DFT results

DFT-r2SCAN predicts that a V_Ge⁰ center in orthorhombic Sn₂GeSi (Ama2) (32-atom cell, μi = μi(pure element)) has a formation energy E_f of 0.4 eV.